Computed values

Compound & System & Method & Remark & Transition level above valence band of InP (+4/+3) [eV] & Transition level above valence band of InP (+3/+2) [eV] & Transition level above valence band of InP (+2/+1) [eV] & Transition level above valence band of InP (+1/0) [eV] \\
\hline
In_P near the Al2O3/InP(001) interface with In termination of the InP & 1.1 Å into the InP from interface 2, the lower cation-terminated (001) face of InP against Al2O3, at a site bonded to 4 In & HISS & one site in one model; a metastable level in HSE06; includes a wider rearrangement of the stack; the same calculation in HSE06 missed its lab check & 0.19 & 0.20 & 1.27 & 0.93 \\